Cd2HgS2Se (P3m1) / PET-OMAD-S (machine-learned potential) / softest optical mode frequency at q = 0 (negative if unstable) 24.29 1/cm
anatase-type O2Sn / DFT (PBE) / softest optical mode frequency at q = 0 (negative if unstable) 132.6 1/cm
GaTa (Cmmm), -1.5% uniaxial strain along [010] / MACE-MPA-0 (machine-learned potential) / softest optical mode frequency at q = 0 (negative if unstable) 67.57 1/cm
CGaGeTa (R3m) / PET-OMAD-S (machine-learned potential) / softest optical mode frequency at q = 0 (negative if unstable) 38.40 1/cm